{"compound": "WNb3C4(110) surface", "space_group": "Pm-3m", "method": "r2SCAN+rVV10", "surface energy σ [J m-2]": 2.5}
{"compound": "CdAg2O4(100) surface", "space_group": "Fd-3m", "method": "DFT (r2SCAN)", "remark": "perhaps lowered by a distortion", "surface energy σ [J m-2]": 0.5}